DFT results

trigonal ordered InP<sub>0.5</sub>As<sub>0.5</sub> (P3m1, no. 156)
functional: PBE
computed minimum direct band gap: 0.190 eV

orthorhombic B<sub>5</sub>N<sub>2</sub>P<sub>3</sub> (Imm2, no. 44)
functional: GFN1-xTB (tight binding)
volume per atom: 9.3 A^3/atom

orthorhombic Zr<sub>2</sub>Ti<sub>2</sub>CrN<sub>5</sub> (Immm, no. 71), uniaxial strain ∥ [100]: +3%
functional: PBEsol
total magnetic moment per atom: 0.27 μB/atom

monoclinic ordered InP<sub>0.25</sub>As<sub>0.75</sub> (Cm, no. 8)
functional: r2SCAN
lowest zone-center optical phonon frequency (negative if imaginary): 43.78 cm^-1